DFT results

Compound  Space group  Case  Method  Remark  Surface energy γ [J/m²]
Ca3Sc2Sn3  P63/mcm  (10-10) surface  DFT-r2SCAN  -  0.78
half-Heusler MnNiSb(111) slab  F-43m  -  DFT-r2SCAN  -  1.38
Ac2MgHfS6  P21/c  (11-2) surface  r2SCAN+rVV10  -  0.85
MnMoN2  P63/mmc  (10-13) surface  DFT-r2SCAN  perhaps lowered by a distortion  2.19
monoclinic CsC5(10-1) slab  C2/c  -  r2SCAN+rVV10  -  0.26
rhombohedral NaCdAs7O18(11-23) slab  R3m  -  r2SCAN+rVV10  may be polar  0.95
chromium germanium carbide MAX phase(0001) slab  -  -  DFT-r2SCAN  -  1.78
alpha-LaS2  P21/c  (111) surface  r2SCAN+rVV10  -  0.76